DFT results

hybrid DFT (HSE06) run on orthorhombic copper germanium selenide, antimony substituting for selenium (Sb_{Se}) (next to 3 Cu and 1 Ge), on 1 of 15 sublattice sites finished: average DOS within approximately ±0.4 eV of the Fermi level = 0.129 states/eV per atom
DFT (r2SCAN) run on KBaVF6 (P3m1), neutral Li interstitial, 27-atom cell finished: total magnetization of the cell = 7 μB, largest on-site spin moment = 1.978 μB